Computed values

PBE run on Cd13K [Fm-3c], point defect Mg_Cd (12-fold site), substitution level 1/26 (remark: doubtful: it includes the strain energy of another functional's geometry) finished: substitution energy = -0.29 eV
PBEsol run on BiPt2Y2Sb [R3m], point defect Si_Sb, substitution level 1/4 (remark: doubtful: it includes the strain energy of another functional's geometry) finished: substitution energy = 0.85 eV
PET-MAD-S 1.6 (machine-learned potential) run on Pb5S3SeTe [R3m], point defect Bi_Pb (site 1 of 5), substitution level 1/20 finished: substitution energy = 1.08 eV
MACE-MPA-0 (machine-learned potential) run on SnAg6Sb [Pmm2], point defect Zn_Sn, substitution level 1/4 finished: substitution energy = 0.13 eV
PET-OMat-S (machine-learned potential) run on SnPbSSe [R3m], point defect In_Sn, substitution level 1/7 finished: substitution energy = 0.14 eV
MACE-MPA-0 (machine-learned potential) run on Al5GaN6 [P3m1], point defect Mg_Al (site 3 of 5), substitution level 1/20 finished: substitution energy = 1.79 eV
PBE+D3(BJ) run on NbWS3Se [P3m1], V substituting for Nb, 1 in 4 finished: substitution energy = 0.38 eV
PBE run on α-silicon nitride, point defect C_N (site 3 of 4), substitution level 1/16 finished: substitution energy = 3.55 eV
PBEsol run on Al2In4As3Sb3 [P3m1], point defect Ge_Sb (site 3 of 3), substitution level 1/9 finished: substitution energy = 0.73 eV
r²SCAN run on MoWSi4 [P2], point defect Ta_W (site 2 of 3), substitution level 1/6 finished: substitution energy = -0.56 eV
PBEsol run on Cu3SSe2 [Cmcm], point defect Cl_Se, substitution level 1/12 (remark: doubtful: it includes the strain energy of another functional's geometry) finished: substitution energy = -0.23 eV
PBEsol run on Cd2SeTe [P3m1], point defect Bi_Te, substitution level 1/9 (remark: doubtful: it includes the strain energy of another functional's geometry) finished: substitution energy = 1.82 eV